Calculated properties

## the reaction Rh(hfac)(CO)2(g) + 7/2 O3(g) → Rh(s) + 5/2 CF2O(g) + 1/2 CO2(g) + 4 CO(g) + 7/2 O2(g) + HF(g), hfac: hexafluoroacetylacetonate
r²SCAN+rVV10//rev-vdW-DF2 results
remark: this method missed its lab check, putting depositions too far uphill
electronic reaction energy: -9.48 eV
reaction free energy with each gas at 1 bar (200 °C): -15.01 eV
reaction free energy with each gas at 1 bar (300 °C): -16.09 eV
reaction free energy with each gas at 1 bar (400 °C): -17.16 eV

## reaction SiHCl3(g) → 1/4 Si(s) + 3/4 SiCl4(g) + 1/2 H2(g)
RPBE//rev-vdW-DF2 results
remark: not checked against measurements
electronic reaction energy: 0.08 eV
reaction free energy with each gas at 1 bar (200 °C): 0.01 eV
reaction free energy with each gas at 1 bar (300 °C): 0.00 eV
reaction free energy with each gas at 1 bar (400 °C): -0.01 eV